Calculated properties

According to rev-vdW-DF2, monoclinic In₂CaSi₂ (C2/m) has a density of electronic states g(E) within roughly 0.4 eV on either side of the Fermi level of 0.176 states/eV per atom.
According to PET-OMat-S (machine-learned potential), trigonal Tl₃Pd₂ (P3̄m1) (-2.4% biaxial strain in the (10-10) plane, other dimensions held) (remark: without LO-TO splitting) has a highest-frequency Γ mode without LO–TO splitting of 160 cm^-1.
According to r2SCAN+rVV10, monoclinic ordered Sn₀.₅Ge₀.₅O (Pc) has a max. Γ phonon freq. (computed cell) of 571.1 cm^-1 and a mixing enthalpy with respect to Pca21 GeO and Pca21 SnO of -12.20 meV per atom.
According to DFT-r2SCAN, CsNaMoCl6 (P312) (+2.4% biaxial strain in the (0001) plane) has a lowest zone-center optical phonon frequency (negative if imaginary) of 19.33 cm^-1.
According to HISS, rhombohedral Ga₃In₄P₇ (R3m) (on the lattice of In4Ga3As7) has a calculated minimum direct energy gap of 1.213 eV.
According to DFT-PBEsol, tetragonal Al₃CoPt₂ (P4/mmm) (+1.5% uniaxial strain along [110], other dimensions held) has a lowest zone-center optical phonon frequency (negative if imaginary) of 47.35 cm^-1.
At the DFT-PBEsol level, tetragonal ZnAg₅Sr (I4̄m2) shows a lowest zone-center optical phonon frequency (negative if imaginary) of 52.15 cm^-1, a basal-plane resistivity due to electron-phonon scattering at room temperature of 11.88 μΩ·cm, a phonon resistivity ρ_ph parallel to c at room temperature of 15.29 μΩ·cm, an electron-phonon interaction constant lambda of 0.322 and an electronic mean free path at room temperature of 12.78 nm.
At the MS-PBEl level, MnFe5 (P2/m) shows a total magnetic moment per atom of 1.92 μB per atom.
At the r2SCAN+rVV10 level, tetragonal Sb₃Se₂ (I4/mmm) shows a mean atomic volume of 26.5 Å³/atom.
According to DFT-r2SCAN, tetragonal GaAcSrO₄ (I4mm) has a mean atomic volume of 13.9 Å³/atom.
At the rVV10 level, trigonal Al₂Mg₂S₃Te₂ (P3̄m1) (-1.6% biaxial strain in the (0001) plane) (remark: without LO-TO splitting) shows a highest-frequency Γ mode without LO–TO splitting of 545 cm^-1.
At the PET-MAD-S 1.6 (machine-learned potential) level, tetragonal In₂AgPSe₂ (I4̄m2) shows a bulk modulus of 53 GPa.
At the PET-MAD-S 1.6 (machine-learned potential) level, cubic NiGe (P2₁3) shows a lowest zone-center optical phonon frequency (negative if imaginary) of 87.80 cm^-1.
According to DFT (LDA), tetragonal ordered ZnS₀.₂Se₀.₈ (I4̄m2) has a mean atomic volume of 21.2 Å³/atom.
At the BLYP level, tetragonal Al₅PdY (P4/mmm) (on the lattice of YNiAl5) shows a density of electronic states g(E) within roughly 0.2 eV on either side of the Fermi level of 0.325 states/eV per atom.
At the r2SCANh level, trigonal Zn₃Cd₃SeTe₅ (P3m1) (+2% uniaxial strain along [0001]) shows a calculated energy band gap of 1.18 eV.
At the DFT-PBEsol level, tetragonal SnPt₂MgSr (I4̄m2) shows a lowest zone-center optical phonon frequency (negative if imaginary) of 86.11 cm^-1, a basal-plane resistivity due to electron-phonon scattering at room temperature of 12.38 μΩ·cm, a phonon resistivity ρ_ph parallel to c at room temperature of 16.88 μΩ·cm, an electron-phonon interaction constant lambda of 0.323 and an electronic mean free path at room temperature of 10.53 nm.
At the DFT-r2SCAN level, hexagonal Al₂Ti₆C (P6̄2m) shows a density of 4.336 g/cm3, an avg. NN distance r_NN of 2.500 Å, a lattice constant a of 7.038 Å, a cell parameter along the c axis of 3.153 Å and a mean bond length between the Al site and its 9 nearest neighbours of 2.716 Å.
According to rVV10, InGa5P3As3 (P3m1) (remark: doubtful: it includes the strain energy of another functional's geometry) has a formation energy from the elements of -0.27 eV/atom.
According to DFT-r2SCAN, LaY2LuO6 (P3m1) (-0.5% biaxial strain in the (0001) plane) has a static dielectric constant κ of 20.8.
At the MS1 level, KCd2InSe4 (I-42m) (remark: doubtful: it relaxed to a cell whose proportions differ from the given one's by over 8%) shows a calculated energy band gap of 1.11 eV.
At the vdW-DF3-opt1 level, trigonal ScKSe₂ (P3̄m1) shows a mean atomic volume of 25.4 Å³/atom.
According to revTPSS, rhombohedral SrCO₃ (R3m) has a hole effective mass m_h* harmonically averaged over directions of 1.889 m0.
At the DFT-r2SCAN level, monoclinic Al₄In₂AsPSb₄ (Cm) shows a density of 4.510 g/cm3, an avg. NN distance r_NN of 2.608 Å, a lattice constant a of 22.57 Å, a cell parameter along the b axis of 4.310 Å, a cell parameter along the c axis of 7.462 Å and a β (conventional cell) of 109.3 degrees.
According to M08-HX, tetragonal NbAlO₄ (I4̄m2) (-2% biaxial strain in the (001) plane) has a calculated energy band gap of 6.16 eV.
At the DFT-HSE06 level, orthorhombic Si₂CN₄ (Aea2) (+2.4% uniaxial strain along [100]) shows a calculated minimum direct energy gap of 5.907 eV, a strain energy E_s of 3.595 meV per atom and an axial stress under uniaxial loading (tensile positive) of 3.659 GPa.
At the DFT-PBEsol level, orthorhombic Zr₂PbBaO₆ (Imm2) shows a hole effective mass m_h* harmonically averaged over directions of 1.175 m0 and a max. Γ phonon freq. (computed cell) of 787.8 cm^-1.
As measured, unstrained NiPt2Fe (ferronickelplatinum, P4/mmm) has a = 3.871, c = 3.635 Å and a density of 15.39 g/cm³. According to DFT-r2SCAN, tetragonal NiPt₂Fe (P4/mmm) (-1.5% uniaxial strain along [001]) has a lattice constant a of 3.876 Å, a cell parameter along the c axis of 3.586 Å, a density of 15.56 g/cm3, an avg. NN distance r_NN of 2.640 Å, a d_min(Ni–first shell) of 2.640 Å and a longest center-to-vertex distance in the Ni coordination polyhedron of 2.740 Å.
According to DFT-r2SCAN, tetragonal Ga₆PtNiCo₄ (I4/mmm) has a density of electronic states g(E) within roughly 0.4 eV on either side of the Fermi level of 0.378 states/eV per atom.
According to DFT-HSE06, monoclinic SnCd₂Cs₂Te₄ (C2/m) (-2% uniaxial strain along [100]) has a calculated minimum direct energy gap of 2.018 eV.
According to DFT-PBEsol, Li9BiSb2 (Immm) has a bulk modulus of 33 GPa.
According to DFT-r2SCAN, orthorhombic BaO₄I₂ (Ccce) has a density of 5.041 g/cm3, an avg. NN distance r_NN of 1.998 Å, a lattice constant a of 6.553 Å, a cell parameter along the b axis of 14.69 Å, a cell parameter along the c axis of 6.232 Å and a mean separation ⟨d⟩ between iodine and its 2 closest neighbors of 1.868 Å.